Calculated properties

Crystal & Symmetry & Method & Density of states within about 0.4 eV of the Fermi energy [states/eV per atom] \\
\hline
monoclinic TaCo$_{2}$Al$_{5}$ & No. 10 & r²SCAN+rVV10 & 0.530 \\